When orthorhombic CsKS (Pnma) is calculated with r2SCAN+rVV10, the volume per atom is 34 Å3/atom.
We ran r2SCAN meta-GGA on MnNi5Ga2 (I4/mmm) and found that its volume per atom is 12 Å3/atom.